Simulation summary

Formula  System  Functional  Remark  Result
AlN  C-Be pair (C(N)–Be(Al)), charge state 0  r2SCAN meta-GGA  -  mean QTAIM charge q(N) of 3 atoms 2.2 Å from the centre of the defect -2.39 e; mean QTAIM charge q(Al) of 3 atoms 2.5 Å from the centre of the defect 2.37 e; Q_N (Bader, single atom at r = 3.3 Å from the defect centre) -2.40 e; mean QTAIM charge q(Al) of 3 atoms 3.8 Å from the centre of the defect 2.40 e; Q_N (Bader, single atom at r = 3.9 Å from the defect centre) -2.40 e; mean QTAIM charge q(N) of 3 atoms 4.0 Å from the centre of the defect -2.35 e
β-Si₃N₄(0001) termination carrying 6.0 NH₂ + 6.0 NH per nm²  N atom (in Cl3H5HfN3Ti; bonded to 2 H and Hf; donating an H bond to N) of the adsorbed product of the step Hf-N-H* + TiCl4 → Hf-N-TiCl3* + HCl (earlier: HfCl4 binds at N-H and loses Cl as HCl, then NH3 replaces the grafted group's Cl with NH2, releasing HCl (three times)), coverage = 0.67/nm2  r2SCAN on r2SCAN+rVV10 geometries  the product may have lower forms  Bader atomic charge q(N) in the electronic ground state -1.44 e; N Bader charge (core-hole state, incl. hole charge) -1.29 e; extra electrons in the adsorbate's Bader volumes with the core hole relative to the ground state (overestimate of charge transfer) 0.20